We ran harmonic transition-state theory on optB88-vdW//rev-vdW-DF2 on O loss from cyclo[C(CH2O)CHCHCHCH]* to the surface, giving cyclo[C(CH2)CHCHCHCH]* + O*, on Ir(100) (remark: the same calculation in rev-vdW-DF2 missed its lab check on barriers; the barrier may be too low, as DFT didn't follow the whole path) and found that its log10 of the forward rate constant in s⁻¹ at 200 °C is 5.5, its log10 of the forward rate constant in s⁻¹ at 300 °C is 6.9, its log10 of the forward rate constant in s⁻¹ at 400 °C is 7.9 and its 300 °C reverse rate constant per site at unit coverages, log10(k/s⁻¹) is 3.8. When the reaction Hf(CH3OH)(MeCp)2N* → Hf(MeCp)2N* + CH3OH* on Hf/N-terminated HfN(100) is calculated with harmonic transition-state theory on r2SCAN+rVV10//rev-vdW-DF2 (remark: the same calculation in rev-vdW-DF2 missed its lab check on barriers), the log10 of the forward rate constant in s⁻¹ at 200 °C is 11.6, the log10 of the forward rate constant in s⁻¹ at 300 °C is 11.7 and the log10 of the forward rate constant in s⁻¹ at 400 °C is 11.8. When decomposition of Al(CH3)2F* to Al(CH3)F* + CH3* on D0₂₃-structured (I4/mmm) ZrAl3(110) with Al termination is calculated with harmonic transition-state theory on r2SCAN+rVV10//rev-vdW-DF2 (remark: the same calculation in rev-vdW-DF2 missed its lab check on barriers), the log10 of the forward rate constant in s⁻¹ at 200 °C is 12.4, the log10 of the forward rate constant in s⁻¹ at 300 °C is 12.5, the log10 of the forward rate constant in s⁻¹ at 400 °C is 12.5, the 300 °C reverse rate constant per site at unit coverages, log10(k/s⁻¹) is 11.9 and the log10 of the reactive sticking coefficient at 300 °C is 0.0. When the surface reaction SiH3CH3(a) → SiH2CH3(a) + H(a) on the Si termination of hexagonal MoSi2(10-11) is calculated with harmonic transition-state theory on r2SCAN+rVV10//rev-vdW-DF2 (remark: the same calculation in rev-vdW-DF2 missed its lab check on barriers), the log10 of the forward rate constant in s⁻¹ at 200 °C is 7.7, the log10 of the forward rate constant in s⁻¹ at 300 °C is 8.4, the log10 of the forward rate constant in s⁻¹ at 400 °C is 8.9, the 300 °C reverse rate constant per site at unit coverages, log10(k/s⁻¹) is -1.1 and the log10 of the reactive sticking coefficient at 300 °C is -3.8. We ran harmonic transition-state theory on r2SCAN+rVV10//rev-vdW-DF2 on the reaction cyclo[CH(SiCl)CHCHCHCH]* → (Cp)* + SiCl* on Si/Ti-terminated Ti5Si3(0001) (remark: the same calculation in rev-vdW-DF2 missed its lab check on barriers; run without spin, with rev-vdW-DF2's change with spin added; the program warned about an electronic state; only an estimate, as no saddle converged) and found that its log10 of the forward rate constant in s⁻¹ at 200 °C is 12.2, its log10 of the forward rate constant in s⁻¹ at 300 °C is 12.6, its log10 of the forward rate constant in s⁻¹ at 400 °C is 12.8 and its 300 °C reverse rate constant per site at unit coverages, log10(k/s⁻¹) is 4.4. We ran harmonic transition-state theory on rev-vdW-DF2 on SiBrCl2* → SiBrCl* + Cl* on Si-terminated HfSi(210) (b < c < a) (remark: this method missed its lab check on barriers) and found that its log10 of the forward rate constant in s⁻¹ at 200 °C is 11.7, its log10 of the forward rate constant in s⁻¹ at 300 °C is 11.9, its log10 of the forward rate constant in s⁻¹ at 400 °C is 12.0 and its 300 °C reverse rate constant per site at unit coverages, log10(k/s⁻¹) is 8.3. When decomposition of adsorbed OC(O)CHCO to adsorbed CHC(O)O and adsorbed CO on the Rh(100) surface is calculated with harmonic transition-state theory on rev-vdW-DF2 (remark: this method missed its lab check on barriers), the log10 of the forward rate constant in s⁻¹ at 200 °C is 5.5, the log10 of the forward rate constant in s⁻¹ at 300 °C is 7.1, the log10 of the forward rate constant in s⁻¹ at 400 °C is 8.3 and the 300 °C reverse rate constant per site at unit coverages, log10(k/s⁻¹) is 1.6. We ran harmonic transition-state theory on optB88-vdW//rev-vdW-DF2 on the reaction PtO(cod)* → Pt(cod)* + O* on Pt(111) (cod: 1,5-cyclooctadiene) (remark: the same calculation in rev-vdW-DF2 missed its lab check on barriers) and found that its log10 of the forward rate constant in s⁻¹ at 200 °C is 11.4, its log10 of the forward rate constant in s⁻¹ at 300 °C is 11.6, its log10 of the forward rate constant in s⁻¹ at 400 °C is 11.8 and its 300 °C reverse rate constant per site at unit coverages, log10(k/s⁻¹) is 7.1.